Formula; Space group; Case; Functional; Remark; Result
Ba8In8O19; Cm; F on O's site, site 4b at 0.28 0.39 0.22, in the growth that favours it most; r2SCAN with HSE06 band edges; further charges may be stable; defect formation energy with EF halfway between the VBM and CBM 0.23 eV
La2Cu4GaAl3; #115; -; DFT-r2SCAN; -; stiffness matrix element C44 20.8 GPa
glassy titanium-nickel-zirconium (48 at.% Ti, 37 at.% Ni and 15 at.% Zr); -; -; DFT-r2SCAN; "a learned potential made the glass; the density missed its lab check"; "E-modulus 87.344 GPa; mean coordination by solid-angle shells 12.407; mean bond length by solid-angle shells 2.807 Å"
IrB (iridium monoboride); #194; -; DFT-r2SCAN; -; "Vzz at the Ir nucleus -17.0 ×10²¹ V/m²; asymmetry parameter of the electric field gradient at Ir 0.00; size of the Ir NMR quadrupolar coupling CQ 336 MHz; highest NQR transition frequency for Ir 168 MHz"
Hf2N2S; #71; n-type conduction; HSE06 + SOC; -; "absolute Seebeck coefficient S(T = 600 K) at doping level N = 1e+18 cm⁻³ -650 μV/K; absolute Seebeck coefficient S(T = 600 K) at doping level N = 1e+19 cm⁻³ -452 μV/K; absolute Seebeck coefficient S(T = 600 K) at doping level N = 1e+20 cm⁻³ -263 μV/K; absolute Seebeck coefficient S(T = 600 K) at doping level N = 1e+21 cm⁻³ -121 μV/K"
BaMgF4; Cmc21; Fe on Mg's site; r2SCAN with HSE06 band edges; -; "(3+/2+) level relative to the valence band maximum 0.64 eV; (2+/+) level relative to the valence band maximum 1.38 eV"
Co6RhPt; #123; -; r2SCAN + SOC; -; "Rh orbital moment for magnetization along the c axis 0.056 Bohr magnetons; Pt orbital moment for magnetization along the c axis 0.099 Bohr magnetons; μ_orb of Rh (spins ∥ a) 0.053 Bohr magnetons; μ_orb of Pt (spins ∥ a) 0.101 Bohr magnetons"
Ti2SnO6; #162; niobium replacing titanium (NbTi), in the growth that favours it most; r2SCAN with HSE06 band edges; further charges may be stable; defect formation energy with EF halfway between the VBM and CBM -1.06 eV
MnIrZn2; I4/mmm; -; r2SCAN + SOC; -; "Mn orbital moment for magnetization along the c axis 0.032 Bohr magnetons; Ir orbital moment for magnetization along the c axis 0.031 Bohr magnetons; Zn orbital moment for magnetization along the c axis 0.000 Bohr magnetons; μ_orb of Mn (spins ∥ a) 0.024 Bohr magnetons; μ_orb of Ir (spins ∥ a) 0.055 Bohr magnetons"
Ta2CuAu; #99; 197Au Mössbauer spectroscopy; DFT-r2SCAN; -; "Mössbauer quadrupole splitting of gold -0.74 mm/s; Vzz at the Au nucleus -6.98 ×10²¹ V/m²; asymmetry parameter of the electric field gradient at Au 0.00"
Ti3CrIr2; #65; -; DFT-r2SCAN; -; "Vzz at the Ir nucleus 14.2 ×10²¹ V/m²; asymmetry parameter of the electric field gradient at Ir 0.08"
IrO2 (100) [P42/mnm]/BiAlO3 (11-20) [R3c] Schottky contact; -; -; r2SCAN+rVV10 with HSE06 band edges; this method failed a lab check: a barrier's change between two metals on one substrate; n-type SBH 1.14 eV